Calculations on cesium copper trichloride [C222₁] (+0.5% biaxial strain in the (001) plane) with DFT-PBEsol yield a lattice constant a of 7.270 Å, a lattice constant b of 12.06 Å, a lattice constant c of 11.83 Å, a density of 3.880 g/cm³, a mean distance to the nearest neighbour of 2.485 Å and a shortest distance from Cl to its first shell of neighbours of 2.207 Å.
Calculations on SrLuAl4Ge4 [P2/m] with DFT-PBE yield a volume of 21.8 Å³/atom.
With WC, we obtain for an atomically thin sheet of FNPbSn (remark: doubtful: it relaxed to a cell whose proportions differ from the given one's by over 8%) a work function of 4.88 eV.
With DFT-PBE, we obtain for FeO₇Sr₃W [I4mm] (+5.4% shear strain between [001] and [110]) (remark: doubtful) a density of states within about 0.4 eV of the Fermi level of 0.312 states/eV per atom and a spin polarisation near the Fermi level of -47.14 %.